Calculations on the Pt(111) surface under −2% strain at 110 °C with VASP (RPBE) yield a d-band center of -2.07 eV, a minimum exchange energy with the second layer of 0.00 eV, a metal–adsorbate stretching frequency of CO adsorbed atop of 507 1/cm, a T_desorption of 367 K and a CO coverage θ of 0.50 ML.
Calculations on CsBi₂F₇ (cesium bismuth fluoride) (Cmmm, orthorhombic) with r2SCAN yield an E_f of -2.70 eV per atom.
Calculations on the (010) surface of NbO₂Br (Ama2, orthorhombic) with HSE06, with the vacuum from r2SCAN yield a HSE06-calculated ionization energy (IE) of 7.94 eV and a HSE06 electron affinity of 5.18 eV.
Calculations on PbTh₃Si₄O₁₆ (Cm, monoclinic) with r2SCAN+rVV10 yield a ρ of 6.76 g/cc and a crystal binding energy relative to isolated atoms of 6.84 eV per atom.
Calculations on NaGa₂F₇ (sodium gallium fluoride) (P1, triclinic) with r2SCAN yield a net magnetic moment μ of 0.00 μB per atom.
With the study of a defect (r2SCAN+rVV10, against HSE06's band edges), we obtain for a H interstitial defect (Hᵢ) in Na₃InCl₆ (sodium indium chloride) (P2₁/c, monoclinic) a defect formation energy E_f (EF at midgap, most favorable chemical potentials) of 1.16 eV.
Calculations on the (001) surface of brannerite-type MgV₂O₆ with r2SCAN yield a surface energy γ of 0.52 J/m².
Calculations on 3C-SiC:Al ([Al] = 10^16.5 cm⁻³, growth temperature 1200 °C, anion share 0.9) with HSE06 defect energies in mass action (remark: an upper limit) yield a log₁₀(compensating charge density/cm⁻³) of 12.
Calculations on Y₂ThTe₃ (yttrium thorium telluride) (P6̄m2, hexagonal) with r2SCAN+rVV10 yield an E_f of -1.45 eV per atom.
Calculations on the WC/HfO₂(2.8 nm)/SiO₂(0.4 nm) MOS structure whose oxygen and contact planes respectively contain 1 N and 2 Pt with our DFT code (LDA) yield a threshold voltage Vth of 0.485 V, a log10 of the gate leakage current density of -7.80 A/cm², a Qch/q of 3.31 10¹²/cm², an effective work function φ_eff of 4.69 eV and a work of separation W_sep of 5.11 J/m².
With HSE06, we obtain for SrCu₂O₂ (strontium copper oxide) (I4₁/amd, tetragonal) a computed band gap of 3.19 eV. In experiments on it, the band gap is 3.2 eV (p-type).
Calculations on Y₂BiO₄I (P4/mmm, tetragonal) with r2SCAN yield a net magnetic moment μ of 0.00 μB per atom.